Computed values

V2PdN in P63/mmc, with the lattice vectors of Ti2PdN by mBEEF => density of states within about 0.2 eV of the Fermi level 0.715 states/eV per atom
TaNb2V2N5 in P3m1 by BEEF-vdW => density of states within about 0.2 eV of the Fermi level 0.139 states/eV per atom
Sc2RuZn2 in I4/mmm by BEEF-vdW (remark: doubtful) => density of states within about 0.2 eV of the Fermi level 0.349 states/eV per atom
Lu3AsS2 in P-3m1 by DFT (PBEsol) => density of states within about 0.2 eV of the Fermi level 0.337 states/eV per atom, shear modulus (Hill average) 58.78 GPa, Young's modulus (Hill average) 147.7 GPa, elastic constant C11 174.9 GPa, elastic constant C12 52.69 GPa, elastic constant C13 74.91 GPa
Fe3Cu3Sb2As in P-6 by MS0 (remark: not the ground state) => density of states within about 0.2 eV of the Fermi level 0.366 states/eV per atom, spin polarisation near the Fermi level 14.37 %, largest spin moment on one atom 2.810 μB
WHfZrO6 in P312 by DFT (PBEsol) => density of states within about 0.2 eV of the Fermi level 0.757 states/eV per atom
L12 NbZn3 in Pm-3m by DFT-LDA => density of states within about 0.2 eV of the Fermi level 0.324 states/eV per atom, mean Fermi velocity 5.750 10⁵ m/s
AuPd3In2 in Amm2, with the lattice vectors of AuAg3In2 by r2SCAN meta-GGA => density of states within about 0.2 eV of the Fermi level 0.420 states/eV per atom, Drude plasma energy (mean over directions) 6.198 eV, resistivity times mean free path, ρλ (mean over directions) 10.76 10⁻¹⁶ Ω m²
ScPtZn in Cmcm by r2SCAN meta-GGA => density of states within about 0.2 eV of the Fermi level 0.459 states/eV per atom, Drude plasma energy (mean over directions) 4.955 eV, resistivity times mean free path, ρλ (mean over directions) 13.37 10⁻¹⁶ Ω m²
TiIr7 in Fm-3m by HSE06 hybrid DFT => density of states within about 0.2 eV of the Fermi level 0.680 states/eV per atom
NbTi3C2N2 in I4/mmm by r2SCAN meta-GGA => density of states within about 0.2 eV of the Fermi level 0.342 states/eV per atom
ScTiPt4Al2 in P4/mmm by WC => density of states within about 0.2 eV of the Fermi level 0.564 states/eV per atom